Sr2ZrHfO6 in I4/m was studied in SevenNet-l3i5 (machine-learned potential), where its enthalpy of formation equals -3.3 eV per atom.